Simulation summary

- Ag-Ga-Sn compound AgGa6Sn [P-1, #2]: DFT (r2SCAN) elastic constant (C45) -6.4 GPa, elastic constant (C46) 9.6 GPa, elastic constant (C56) 1.8 GPa
- tantalum tin boride Ta3SnB2 [P6_3/mmc, #194]: DFT (r2SCAN) elastic constant (C11) 318 GPa, elastic constant (C12) 99.7 GPa, elastic constant (C13) 152 GPa, elastic constant (C33) 324 GPa, elastic constant (C44) 142 GPa
- Mg-Ag-Al compound Mg2Ag3Al2 [C2/m, #12]: DFT (r2SCAN) elastic constant (C44) 44.9 GPa, elastic constant (C55) 22.8 GPa, elastic constant (C66) 42.5 GPa, elastic constant (C15) -0.8 GPa, elastic constant (C25) 0.2 GPa, elastic constant (C35) 20.2 GPa
- C11H20N2O3 [P1, #1]: r²SCAN+rVV10 elastic constant (C45) 0.6 GPa, elastic constant (C46) 0.5 GPa, elastic constant (C56) -1.3 GPa